DFT results

We ran HSE12 on L12 Ni3Sn [Pm-3m, cubic] (+3% (001) biaxial strain) (remark: without LO-TO splitting) and found that its highest phonon wavenumber at q = 0 (without LO–TO splitting) is 251 cm^-1.
We ran PBEsol on Mg3Cd2HgTe6 [P3m1, trigonal] (remark: without LO-TO splitting) and found that its highest phonon wavenumber at q = 0 (without LO–TO splitting) is 270 cm^-1.
When Sr2Fe2OSe2F2 [I4/mmm, tetragonal] (pressure: 12 GPa) is calculated with r2SCAN (remark: without LO-TO splitting), the highest phonon wavenumber at q = 0 (without LO–TO splitting) is 537 cm^-1.
We ran MACE-MPA-0 (machine-learned potential) on Ta2WSiC4 [P3m1] (+0.8% biaxial strain in the (0001) plane) (remark: without LO-TO splitting) and found that its highest phonon wavenumber at q = 0 (without LO–TO splitting) is 584 cm^-1.